Task: estimate the r2SCAN result for KBiSe2 in R-3m.
Answer: clamped-ion permittivity ε$_{∞}$ computed with the r2SCAN functional 8.17